Simulation summary

| compound | symmetry | method | result |
|---|---|---|---|
| nickel antimonide Ni5Sb | Cmmm | r2SCAN | Weiss constant θ 142 K |
| intermetallic YMg5Rh | Cmcm | r2SCAN | plasma frequency ωp 4.01 eV; root-mean-square Fermi velocity 5.83 ×10⁵ m/s; product of resistivity and mean free path 19.2 ×10⁻¹⁶ Ω m²; minimum unscreened plasma frequency 3.14 eV; plasma frequency along the direction where it is highest 5.24 eV; resistivity scaling figure of merit ρλ for the best axis 12.5 ×10⁻¹⁶ Ω m² |
| Ba3MgGe2 | Ibam | r2SCAN | size of the Ge NMR quadrupolar coupling CQ 29.9 MHz; max. NQR freq. (Ge) 4.77 MHz |
| intermetallic Sc5Pt3 | P63/mcm | r2SCAN | width of the hyperbolic frequency range 0.00 eV; avg. Im ε_inter for λ from 800 to 2500 nm 44 |
| Ir2S3 | Pbcn | HSE06 | theoretical minimum direct band gap 1.82 eV; theoretical Eg^SOC 1.70 eV; theoretical SOC-corrected minimum direct gap 1.74 eV |
| intermetallic YMgPtCu | F-43m | r2SCAN | CIELAB lightness L* 79; a* value 0.00; CIE 1976 b* coordinate 25; metric chroma C*ab 25 |
| Ca2Au2In3Al | Cm | r2SCAN | plasma frequency ωp 4.33 eV; root-mean-square Fermi velocity 7.47 ×10⁵ m/s; product of resistivity and mean free path 21.3 ×10⁻¹⁶ Ω m²; minimum unscreened plasma frequency 3.76 eV; plasma frequency along the direction where it is highest 5.10 eV; resistivity scaling figure of merit ρλ for the best axis 16.0 ×10⁻¹⁶ Ω m² |
| lithium bismuth oxide Li5BiO5 | C2/m | r2SCAN | electron effective mass at 4° from c* 0.51 m_0; conduction-band effective mass along b 0.55 m_0; effective mass of electrons at an angle of 4° to the crystallographic a axis 0.83 m_0 |